Computed values

Q: What does HSE06 give for Cd3 Mn1 S2 Se2 (C2/m)?
A: The magnetization M is 0.62 Bohr magnetons per atom.

Task: estimate the LDA+U result for B1 Cr1 F6 In1 (P1).
Answer: magnetization M 0.44 Bohr magnetons per atom

Q: What does PBEsol give for the (311) surface plane of MoO2 (molybdenum dioxide) (Fm-3m) (film thickness 8.9 Å)?
A: The magnetization M is 0.66 Bohr magnetons per atom.

Q: What does PBEsol give for Al5 Fe1 Ru4 (P4/mmm)?
A: The magnetization M is 0.10 Bohr magnetons per atom.

Task: estimate the PBEsol result for the (10-11) surface of FeNi6 (R-3) (8.2 Å film).
Answer: magnetization M 0.96 Bohr magnetons per atom

Task: estimate the r2SCAN+rVV10 result for the (100) surface of Rb2NiCl5 (I4mm) (10.5 Å film).
Answer: magnetization M 0.12 Bohr magnetons per atom

Q: What does LDA give for the (110) surface plane of Ag1 Au1 Mn1 (I4mm) (film thickness 9.4 Å)?
A: The magnetization M is 1.37 Bohr magnetons per atom.

Q: What does vdW-DF-cx give for Co1 In1 Ni1 Sb1 (Pmma)?
A: The magnetization M is 0.17 Bohr magnetons per atom.

Task: estimate the PBEsol result for the (11-20) surface plane of Co3 Ni1 Pt3 (R3m) (film thickness 6.6 Å).
Answer: magnetization M 1.06 Bohr magnetons per atom

Task: estimate the PBEsol result for Mn1 Re3 Si4 Sr4 (I-42m) (remark: not the ground state).
Answer: magnetization M 0.31 Bohr magnetons per atom

Task: estimate the HSE06 result for As1 Fe3 (P6_3/mmc).
Answer: magnetization M 2.08 Bohr magnetons per atom

Task: estimate the PBEsol result for the (110) surface plane of Ni5 Pt1 (P4/mmm) (film thickness 7.3 Å).
Answer: magnetization M 0.60 Bohr magnetons per atom